{"formula": "K2TlNpO6", "sg": "#225", "xc": "r2SCAN", "splitting between the lowest and second-lowest conduction bands [eV]": 0.70, "effective mass of holes [m0]": 1.8, "hole density-of-states effective mass [m0]": 11, "effective valence band density of states (300 K) [cm^-3]": 9.6e+20, "energy offset between the first and second valence bands [eV]": 0.00}
{"formula": "LiCeCl5", "sg": "C2/c", "xc": "r²SCAN+rVV10", "splitting between the lowest and second-lowest conduction bands [eV]": 0.00, "effective mass of holes [m0]": 7.2, "hole density-of-states effective mass [m0]": 13, "effective valence band density of states (300 K) [cm^-3]": 1.2e+21, "energy offset between the first and second valence bands [eV]": 0.00}
{"formula": "Ba2SrUO6", "sg": "#148", "xc": "r2SCAN", "splitting between the lowest and second-lowest conduction bands [eV]": 0.75, "effective mass of holes [m0]": 2.8, "hole density-of-states effective mass [m0]": 9.8, "effective valence band density of states (300 K) [cm^-3]": 7.7e+20, "energy offset between the first and second valence bands [eV]": 0.00}
{"formula": "scheelite-type LiScF4", "xc": "r2SCAN", "splitting between the lowest and second-lowest conduction bands [eV]": 0.00, "effective mass of holes [m0]": 5.0, "hole density-of-states effective mass [m0]": 14, "effective valence band density of states (300 K) [cm^-3]": 1.4e+21, "energy offset between the first and second valence bands [eV]": 0.00}
{"formula": "LiCa2NpO6", "sg": "#146", "xc": "r2SCAN", "splitting between the lowest and second-lowest conduction bands [eV]": 0.99, "effective mass of holes [m0]": 3.9, "hole density-of-states effective mass [m0]": 12, "effective valence band density of states (300 K) [cm^-3]": 1e+21, "energy offset between the first and second valence bands [eV]": 0.02}
{"formula": "LaGa(PO4)2", "sg": "#147", "xc": "r2SCAN", "splitting between the lowest and second-lowest conduction bands [eV]": 0.01, "effective mass of holes [m0]": 2.4, "hole density-of-states effective mass [m0]": 4.4, "effective valence band density of states (300 K) [cm^-3]": 2.3e+20, "energy offset between the first and second valence bands [eV]": 0.00}
{"formula": "LaNpO4(OH)2", "sg": "#2", "xc": "r2SCAN", "splitting between the lowest and second-lowest conduction bands [eV]": 0.63, "effective mass of holes [m0]": 3.0, "hole density-of-states effective mass [m0]": 4.8, "effective valence band density of states (300 K) [cm^-3]": 2.6e+20, "energy offset between the first and second valence bands [eV]": 0.26}
{"formula": "NaLaP4O12", "sg": "#14", "xc": "r2SCAN", "splitting between the lowest and second-lowest conduction bands [eV]": 0.00, "effective mass of holes [m0]": 10, "hole density-of-states effective mass [m0]": 12, "effective valence band density of states (300 K) [cm^-3]": 1e+21, "energy offset between the first and second valence bands [eV]": 0.00}
{"formula": "agricolaite (K4UO2(CO3)3)", "xc": "r2SCAN", "splitting between the lowest and second-lowest conduction bands [eV]": 0.00, "hole density-of-states effective mass [m0]": 20, "effective valence band density of states (300 K) [cm^-3]": 2.2e+21, "energy offset between the first and second valence bands [eV]": 0.00}
{"formula": "Li2CaPuO6", "sg": "#148", "xc": "r2SCAN", "splitting between the lowest and second-lowest conduction bands [eV]": 0.98, "effective mass of holes [m0]": 4.9, "hole density-of-states effective mass [m0]": 18, "effective valence band density of states (300 K) [cm^-3]": 1.9e+21, "energy offset between the first and second valence bands [eV]": 0.02}